Computed values

- Ca3Bi3As2PSe2S (space group P1): MACE-MPA-0 (machine-learned potential) formation energy -0.86 eV per atom